DFT results

Crystal & Symmetry & System & Theory & Remark & Result \\
\hline
In-Zn-O in the amorphous phase (In:Zn at. ratio 1:2) & - & O atom (bonded to 2 In and 2 Zn; 3.69 Å from the defect) at interstitial H (charge -1; as a hydroxyl; nearest metals Zn at 2.3 Å, Zn at 2.4 Å, Zn at 2.5 Å, In at 2.8 Å and Zn at 3.0 Å) & LAK on r2SCAN geometries & such values missed their lab check; a learned potential made the glass; metals trap two of the electrons, and in HSE06 such forms are almost never as stable as charge +1 & quadrupole coupling C_Q of ¹⁷O -3.12 MHz \\
H-covered 4H-SiC(0001) with one adatom bound to each topmost Si & - & etch step (*C)3SiH + HCl(g) → (*C)3SiCl + H2(g) (HCl replacing H), 0.98 nm² surface cell & transition-state theory on r2SCAN+rVV10 & this method missed its lab check on barriers; on the hexagonally stacked one of this polytype's two terraces & log10 of the rate of crossing the barrier in s⁻¹ (from the gas at 1 Torr, per free site, 25 °C) -23.8; log10 of the rate of crossing the barrier in s⁻¹ (from the gas at 1 Torr, per free site, 250 °C) -12.3; log10 of the rate of crossing the barrier in s⁻¹ (from the gas at 1 Torr, per free site, 600 °C) -6.1; log10 of the rate constant of crossing the barrier in s⁻¹ (from the adsorbed state, 25 °C) -16.9 \\
amorphous InGaZnO₄ cooled from the melt at 270 K/ps & - & O atom (bonded to 3 Ga; to 1 In and 2 Ga without the defect; 3.38 Å from the defect) at interstitial H (charge -1; as a hydroxyl; nearest metals Ga at 2.2 Å, Ga at 2.3 Å, Ga at 2.6 Å, Zn at 2.7 Å and Ga at 2.8 Å) & DFT (r2SCAN) & such values missed their lab check; a learned potential made the glass; metals trap two of the electrons, and in HSE06 such forms are almost never as stable as charge +1; includes a lasting rearrangement of the glass & quadrupole coupling C_Q of ¹⁷O 5.61 MHz; field-gradient asymmetry η 0.34 \\
amorphous In-Ga oxide (In:Ga = 1:1) & - & O atom (neighbours Ga at 1.94 Å (which has 3 O), Ga at 2.08 Å (5 O), In at 2.24 Å (6 O), In at 2.26 Å (6 O); 2.79 Å from the defect) at an O vacancy holding two H (charge +1; as H2; the missing O was bonded to 1 In and 2 Ga; nearest metals Ga at 1.8 Å, In at 2.1 Å, Ga at 3.0 Å, Ga at 3.0 Å and Ga at 3.2 Å) & HSE06 on r2SCAN geometries & not checked against measurements; a learned potential made the glass; it may ionize in a larger cell; this form is never the stable one in HSE06 & isotropic ¹⁷O hyperfine coupling -45.9 MHz; principal ¹⁷O hyperfine value (smallest in size) -38.9 MHz; principal ¹⁷O hyperfine value (middle in size) -39.3 MHz; principal ¹⁷O hyperfine value (largest in size) -59.7 MHz \\
gas-phase insertion pathway from SiH₂Cl₂ + SiF₂ to SiH₂ClSiClF₂ & - & - & r2SCAN-D4//ωB97X-D3(BJ) & - & reaction enthalpy at 298 K -148.8 kJ/mol \\
decomposition step of surface-bound cyclic C(C)CHCHCHCH to cyclic C(C)CCHCHCH plus adsorbed H on Rh(211) & - & - & r2SCAN+rVV10//rev-vdW-DF2 & not checked against measurements; the slab's lower magnetic state isn't used & reaction energy (each species adsorbed separately) 0.07 eV \\
Al₃Sc & Pm3̄m & self-supporting film (orientation (100), thickness 0.61 nm), thickness 3 atomic layers, two Al-terminated surfaces, plus an ordered top-side Cl adlayer, areal density 6 at./nm² & RPBE on rescaled r2SCAN geometries & this method missed its lab check on elements' work functions & work function (mean of the top and bottom faces) 4.29 eV \\
Hf(NMe2)4 adsorbed on bare monoclinic HfO2(001) & - & adsorbed without dissociation, 0.95/nm² & r2SCAN+rVV10 & partly dissociated, with a bond stretched by over 18%; the clean slab may have lower forms & deformation energy of the surface 1.24 eV; deformation energy of the adsorbate 3.09 eV; interaction energy of the deformed adsorbate and surface -9.38 eV; nonlocal dispersion term of the adsorption energy -1.13 eV \\